compound  space group  theory  average electron effective mass [m₀]
Rb3Au3Cl8  C2/c  r2SCAN+rVV10  0.67
NpHIBr  R3m  r2SCAN+rVV10  15.00
NpZnRbS3  Cmcm  r2SCAN+rVV10  0.89
CdCeRbSe3  Cmcm  r2SCAN+rVV10  23.00
CuBr2·4H2O  P21/c  r2SCAN+rVV10  42.00
W2CuTmO8  P2/c  r²SCAN  3.20
Ca2SrP2  P-3m1  r2SCAN+rVV10  0.81
AlGaCuO4  P4122  r²SCAN  16.00
TlH2PO3Se  Cm  r²SCAN  0.57
MnCaTe2  P-3m1  r2SCAN+rVV10  0.51
ReScLi2N4  I212121  r²SCAN  1.30
Na3Ba2US6  C2/m  r2SCAN+rVV10  11.00